Simulation summary

Formula  Space group  Functional  Remark  Result  observed
indium sesquiselenide (In2Se3)  Cm  HSE06  -  calculated smallest direct band-gap energy Eg,dir 1.60 eV; bandgap calculated with spin–orbit coupling (SOC) 1.21 eV  In2Se3 (phase not stated): smallest direct gap = 1.42 eV (direct), band gap = 1.3 eV (indirect, bulk)
Li6ScZr2N5  Cm  r2SCANh  -  calculated smallest direct band-gap energy Eg,dir 1.70 eV; bandgap calculated with spin–orbit coupling (SOC) 1.53 eV; mass density 3.68 g cm⁻³; decomposition energy (negative if stable) 94 meV per atom  -
Ba2AlSe3  R-3c  HSE06  -  calculated smallest direct band-gap energy Eg,dir 2.65 eV; bandgap calculated with spin–orbit coupling (SOC) 2.37 eV  -
RbLiMg2I6  P-31m  HSE06  -  calculated smallest direct band-gap energy Eg,dir 4.60 eV  -
Sr3Hf2O7  Cmc21  HSE06  -  calculated smallest direct band-gap energy Eg,dir 5.84 eV  -
magnetoplumbite-type strontium hexagallate  -  HSE06  -  calculated smallest direct band-gap energy Eg,dir 3.99 eV; bandgap calculated with spin–orbit coupling (SOC) 3.99 eV  -
Sm3YPt4O14  R-3m  HSE06  4f levels left out  calculated smallest direct band-gap energy Eg,dir 3.39 eV; bandgap calculated with spin–orbit coupling (SOC) 2.83 eV  -
AgSb2O6  Imma  HSE06  -  calculated smallest direct band-gap energy Eg,dir 0.53 eV  -
Ba2CaH6  Fm-3m  HSE06  -  calculated smallest direct band-gap energy Eg,dir 3.29 eV  -
IrO2H  R-3m  HSE06  -  calculated smallest direct band-gap energy Eg,dir 3.57 eV  -
LiLa2NbO6  P21/c  HSE06  -  calculated smallest direct band-gap energy Eg,dir 5.23 eV; bandgap calculated with spin–orbit coupling (SOC) 5.16 eV; mass density 6.10 g cm⁻³; decomposition energy (negative if stable) 12 meV per atom  -
CdZn3(SeH)Se3Cl  P21/m  HSE06+D3  -  calculated smallest direct band-gap energy Eg,dir 2.65 eV; bandgap calculated with spin–orbit coupling (SOC) 2.55 eV; mass density 4.89 g cm⁻³; decomposition energy (negative if stable) 26 meV per atom  -
scheelite-type strontium molybdate(VI)  -  HSE06  -  calculated smallest direct band-gap energy Eg,dir 5.25 eV; bandgap calculated with spin–orbit coupling (SOC) 5.24 eV  -
hafnium(IV) oxide (HfO2)  Pbcn  HSE06  -  calculated smallest direct band-gap energy Eg,dir 6.47 eV  HfO2 (phase not stated): smallest direct gap = 5.9 eV
LiAlGe2P4  I-4  r2SCAN  -  calculated smallest direct band-gap energy Eg,dir 1.67 eV  -
Li2CuVO4  Pmn21  HSE06  -  calculated smallest direct band-gap energy Eg,dir 2.88 eV  -